DFT results

the aqueous [Hg(C2H8N2)(OH)(H2O)]⁺ ion (distorted seesaw, singlet, ligand bound by 2 amine N; ligand, in any protonation state: ethylenediamine) was studied in ωB97M-V/SMD//B3LYP-D4 with no outer waters, where its lowest Wiberg bond order from mercury to the ligand's amine N equals 0.08, its maximum Wiberg bond index between Hg and ligand amine N equals 0.34 and its Wiberg index for the mercury–hydroxide bond equals 0.44.
Zn-substituted BaZrO3 perovskite (1 Zn replacing Zr, 1 O vacancy, 8-f.u. cell) (most stable configuration found, fully relaxed, monoclinic Cm, pseudocubic a ≤ b ≤ c) was studied in r2SCAN+rVV10 (remark: this method missed its lab check; the cell is polar, so this may be a frozen ferroelectric's response; its symmetry isn't settled), where its soft-mode frequency along the a axis equals 127 cm-1, its soft phonon frequency for polarization along b equals 127 cm-1, its soft-mode frequency along the c axis equals 86 cm-1, its soft-mode fraction of the ionic dielectric constant along a equals 0.07, its fractional soft-mode contribution to ε_ion along b equals 0.07 and its soft-mode fraction of the ionic dielectric constant along c equals 0.22.